Calculated properties

SrAu5Ga (I-4m2) by r²SCAN -> wavelength at the reflectance minimum 660 nm, reflectance at the dip minimum 64 %
Na5Li4Ti5O14 (P1) by r2SCAN+U -> average atomic basin volume of sodium from Bader analysis 7.3 Å^3, average atomic basin volume of lithium from Bader analysis 3.2 Å^3, average atomic basin volume of titanium from Bader analysis 7.1 Å^3, average atomic basin volume of oxygen from Bader analysis 14.2 Å^3
MgHf3N4 (Pm-3m) by r²SCAN -> lightness (L*) 75, a* value -13, b* value 38, C* (CIELAB color) 41
AmFeI6 (C2/m) by r2SCAN+U+rVV10 -> minimum Fe–I interatomic distance 2.84 Å, minimum Am–I interatomic distance 3.00 Å
Ru2NbSn (I4/mmm) by r²SCAN -> spectral reflectance R(λ) at 450 nm 61 %, spectral reflectance R(λ) at 550 nm 56 %, spectral reflectance R(λ) at 633 nm 52 %, spectral reflectance R(λ) at 650 nm 51 %
SbSi2Te3Y6 (C2/m) by r2SCAN+rVV10 -> N(E_F) 0.20 per eV per atom
Br6PuRb2 (P4/mnc) by r2SCAN+rVV10 -> size of the spin moment per plutonium atom with spin-orbit interaction included 3.81 μB, net spin moment with SOC 3.88 μB per formula unit
NpTa2N5 (Cmcm) by r²SCAN -> size of the spin moment per neptunium atom with spin-orbit interaction included 1.61 μB
FeSb2Sc3Zr3 (P-62m) by r²SCAN -> magnetic moment per atom 0.14 μB/atom
Au2Si2Sm (I4/mmm) by r²SCAN -> formation energy per atom -0.65 eV atom⁻¹
Cs4MnS4 (P4_2/nmc) by r2SCAN+rVV10 -> energy above the hull (EAH) 56 meV/atom, E_coh 3.32 eV atom⁻¹, crystal density 3.73 g/cc
Na3S6UV2 (C2/m) by r2SCAN shifted to the HSE06 gap -> long-wavelength refractive index 2.75, high-frequency dielectric constant ε_∞ 7.58, n at 589 nm 2.93, zero-frequency electronic birefringence Δn(0) 0.630, 589 nm birefringence 0.885, direct optical absorption onset E_onset at 1 μm⁻¹ 1.54 eV
Cl6Na2Pd (R-3) by r2SCAN+rVV10 shifted to the HSE06 gap -> theoretical absorption edge offset above E_g 0.39 eV, direct optical absorption onset E_onset at 10 μm⁻¹ 3.04 eV, α at 589 nm (direct transitions only) 0.00 per μm, ideal solar cell efficiency for a 0.5 μm thick absorber with direct absorption only 5.0 %
Mg2Be3(PO4)3(OH)·6H2O (P6_3) by r²SCAN -> conduction-band effective mass 0.52 m0
BiN4U3 (P4/mmm) by r²SCAN -> real part of the dielectric function at 633 nm 9.6, ε_2 at 633 nm 14
Cl9Cs3Na2Pu (P-3m1) by r2SCAN+U -> μ_0M 0.097 T